Calculated properties

When a surface Co atom (bonded to 9 Co, and to N of the adsorbate; 0.2 Å above the adsorbate-free surface's top heavy atom) beside intact adsorbed N2 on clean Co(0001) (adsorption density 1.19 nm⁻²) is calculated with r²SCAN ΔSCF on r²SCAN+rVV10 geometries (remark: about the mean of a spin-split line), the ΔBE(Co 2p3/2) vs. the substrate peak is 0.03 eV, the initial-state Co 2p3/2 chemical shift referenced to the substrate signal is -0.22 eV and the Co 2p3/2 XPS shift due to final-state effects, measured from the substrate's own peak is 0.25 eV.
We ran HSE06 ΔSCF on r²SCAN+rVV10 geometries on a Co atom (bonded to 7 C, and to Ga of the surface) of intact adsorbed CoCp(CO)2 on bare, unpassivated (10-10) GaN (adsorption density 1.01 nm⁻²) (remark: not checked against measurements; less sure for a transition metal in a compound) and found that its Co 2p3/2 core-electron binding-energy shift compared with Co bonded to 7 C in isolated gas-phase CoCp(CO)2 is -0.83 eV.
We ran PBEsol ΔSCF on r²SCAN+rVV10 geometries on a Co atom (bonded to 7 C, and to Hf of the surface) of intact adsorbed CoCp(CO)2 on clean (-111) face of HfO2 in the monoclinic phase (adsorption density 0.76 nm⁻²) (remark: not checked against measurements; less sure for a transition metal in a compound) and found that its Co 2p3/2 core-electron binding-energy shift compared with Co bonded to 7 C in isolated gas-phase CoCp(CO)2 is -1.19 eV.
We ran HSE06 ΔSCF on r²SCAN+rVV10 geometries on a Co atom (in C8H17CoN2; bonded to 2 N, and to 2 O of the surface) of the adsorbed product of the step O-H* + Co(iPr-amd)2 → O-Co(iPr-amd)* + HiPr-amd (iPr-amd = N,N'-diisopropylacetamidinato) on (101)-oriented α-cristobalite SiO2 with a single-silanol surface concentration of 4.9 × 10¹⁴ cm⁻² (adsorption density 0.61 nm⁻²) (remark: not checked against measurements; the product may have lower forms; less sure, as electrons probably drifted into a level that the hole pulls down; about the mean of a spin-split line; functionals disagree widely; less sure for a transition metal in a compound) and found that its Co 2p3/2 core-electron binding-energy shift compared with Co bonded to 7 C in isolated gas-phase CoCp(CO)2 is 0.30 eV.
When a surface Co atom (bonded to 7 Si, and to Hf of the adsorbate; 0.5 Å below the adsorbate-free surface's top heavy atom) beside intact adsorbed HfI4 on bare CoSi2(111) slab whose topmost trilayer is Si–Co–Si (adsorption density 0.91 nm⁻²) is calculated with r²SCAN ΔSCF on r²SCAN+rVV10 geometries (remark: its lab check passed, but had no case like this; at best metastable, as a reacted form is lower), the ΔBE(Co 2p3/2) vs. the substrate peak is 0.21 eV, the initial-state Co 2p3/2 chemical shift referenced to the substrate signal is 0.38 eV and the Co 2p3/2 XPS shift due to final-state effects, measured from the substrate's own peak is -0.17 eV.